Calculated properties

RPBE//r2SCAN+rVV10 predicts that the reaction Al* + F* + Al(CH3)3(g) → Al(CH3)* + AlF(CH3)2(g) at a top Al atom (originally bonded to 3 O and 3 F) on fluorinated α-phase Al₂O₃(0001) with 15.3 F per square nanometre (1.37 nm² surface cell) (remark: not checked against measurements) has a ligand uptake energy (negative = exothermic) of 0.97 eV.